Simulation summary

[r2SCAN+rVV10] Ag1 Au1 Rh6 Zn4 [I4/mmm]: density of electronic states g(E) within roughly 0.4 eV on either side of the Fermi level = 1.017 states/eV per atom
[WC] Ag3 Au3 In5 Pt1 [P3m1]: density of electronic states g(E) within roughly 0.4 eV on either side of the Fermi level = 0.394 states/eV per atom
[v2-sregTM] RuFeCoGa [P-42m]: density of electronic states g(E) within roughly 0.4 eV on either side of the Fermi level = 0.625 states/eV per atom, electron spin polarization in an energy window around E_F = 26.36 %, maximum local spin moment = 2.766 μ_B
[r2SCAN+rVV10] In8 Pt6 Si1 [R-3]: density of electronic states g(E) within roughly 0.4 eV on either side of the Fermi level = 0.229 states/eV per atom
[SOGGA11] Hf1 Ta2 W8 [C2/m]: density of electronic states g(E) within roughly 0.4 eV on either side of the Fermi level = 0.526 states/eV per atom
[HSE12] In7 Pt4 Rh2 Sn1 [Pm], -1.6% [100] uniaxial strain: density of electronic states g(E) within roughly 0.4 eV on either side of the Fermi level = 0.353 states/eV per atom
[rVV10] Co1 Se5 Ta1 [Cmcm], uniaxial ε_[100] = +2.25%, ε_⊥ = 0: density of electronic states g(E) within roughly 0.4 eV on either side of the Fermi level = 0.778 states/eV per atom, strain-induced change in total energy = 4.159 meV atom⁻¹, σ_uniaxial (tensile > 0) = 2.578 GPa
[HSE] Cs1 Te5 Ti1 U1 [Pmma], biaxially strained by +2.4% in the (001) plane: density of electronic states g(E) within roughly 0.4 eV on either side of the Fermi level = 0.268 states/eV per atom, electron spin polarization in an energy window around E_F = 33.56 %, maximum local spin moment = 2.107 μ_B